First-principles data

PBEsol run on tetragonal CuTiSb (space group #139), neutral vacant Ti site, 30 atoms per supercell, pure elements as reference finished: E_form = 0.55 eV
HSE06 run on orthorhombic ordered ZnS0.5Se0.5 (space group #26), neutral vacant Se site (site 1 of 2), 32 atoms per supercell, pure elements as reference (remark: doubtful: it includes the strain energy of another functional's geometry) finished: E_form = 3.42 eV
HSE06 run on tetragonal B3N2As (space group #119) finished: theoretical largest spacing between adjacent energy levels near the Fermi level = 1.709 eV, theoretical electronic gap between occupied and empty levels = 1.709 eV
r²SCAN run on B6PAs3Sb2 (space group P3m1), neutral P vacancy, 48-atom cell, from the pure elements (remark: doubtful: the cell, or its vacuum, may be too small for this result) finished: E_form = 3.83 eV
vdW-DF2 run on monoclinic ordered Al0.5Ga1.5S3 (space group #8) finished: reciprocal of the direction-averaged inverse hole effective mass = 0.707 m_e, mixing energy relative to Ga2S3 and Al2S3 in the I41md structure = 1.509 meV/atom
r2SCAN-L run on rhombohedral Ni2PtGe4 (10-11) (space group #166), 9.8 Å slab finished: electron work function = 4.68 eV
r2SCAN+SOC run on monoclinic MoNb10 (001) (space group #12), 18.5 Å slab finished: electron work function = 3.78 eV
PBEsol+DMFT run on Pt5Ni4 (space group C2/m), (001) surface, 7.6 Å film finished: largest lasting magnetic moment of any d shell in the paramagnetic regime = 0.586 μ_B, maximum equal-time d-shell moment = 1.071 μ_B, mass enhancement m*/m = 1.821
HSE06 run on cubic AlWNb6 (space group #200), neutral vacant W site, 32 atoms per supercell, pure elements as reference (remark: doubtful: it includes the strain energy of another functional's geometry) finished: E_form = 3.08 eV
HISS run on tetragonal Cu2SrO2 (space group #141), Sr-site Ca, 1-in-6 replacement finished: theoretical largest spacing between adjacent energy levels near the Fermi level = 3.665 eV, theoretical electronic gap between occupied and empty levels = 3.665 eV [experimental value: undoped Cu2SrO2 (I41/amd): band gap 3.3 eV (298 K)]
WC run on orthorhombic Na2CsF3 (010) (space group #71), 6.9 Å slab finished: theoretical band-gap energy = 4.75 eV
MGGAC run on rutile GeO2 (space group P42/mnm) finished: photon energy at which the absorption coefficient reaches 10 μm⁻¹ = 5.546 eV, reflectance at 589 nm = 9.923 %, refractive index at 589 nm = 1.920, absorption index k at 589 nm = 0.000, refractive index at 193 nm = 2.132, absorption index k at 193 nm = 0.233 [experimental value: refractive index 2.05 (tetragonal, rutile)]
HISS run on hexagonal NaO (sodium peroxide) (space group #194) finished: theoretical smallest direct gap = 5.019 eV
r2SCAN+D3(BJ)-ATM run on tetragonal In8Mg (space group #139), Mg-site Zn, 1-in-4 replacement finished: energy of substitution = 0.61 eV
r²SCAN run on tetragonal Rh4Fe (space group #139) (remark: not the ground state) finished: cell volume per atom = 13.5 Å^3/atom
r²SCAN run on rhombohedral Al5In2P3Sb4 (space group #160) finished: formation energy = -0.32 eV atom⁻¹